Computed values

Q: What does HSE06 give for Gd<sub>2</sub>Pt<sub>5</sub>Si<sub>2</sub> (P4/mmm, no. 123)?
A: The density of states within about 0.2 eV of the Fermi energy is 0.290 states/eV per atom, the degree of spin polarisation around E<sub>F</sub> is -2.93 %, the G<sub>H</sub> is 57.59 GPa, the isotropic Young's modulus in the Voigt–Reuss–Hill (VRH) scheme is 154.3 GPa, the C<sub>11</sub> is 211.0 GPa and the C<sub>12</sub> is 109.8 GPa.